DFT results

| Crystal | Space group | System | Functional | Calculated widest band gap in the vicinity of the Fermi level [eV] | Calculated ε(lowest unoccupied) − ε(highest occupied) [eV] | Total spin magnetic moment of the cell [μB] | Largest local spin magnetic moment μ_spin [μB] | measured |
|---|---|---|---|---|---|---|---|---|
| α-cristobalite silicon dioxide | P41212 | neutral point defect v_Si, 24-atom simulation cell | HSE06@PBE | 3.669 | 2.158 | 4 | 0.570 | undoped SiO2 (amorphous, fused silica): band gap = 9.0 eV (298 K) |